Computed values

Task: estimate the HISS result for the (10-10) surface of Pt2ZnGe2 in P-3m1 (11.2 Å film).
Answer: vacuum work function 4.88 eV

Task: estimate the r2SCAN+rVV10 result for the (110) surface of TiNbMnRu in P4mm (6.4 Å film) (remark: doubtful).
Answer: vacuum work function 4.48 eV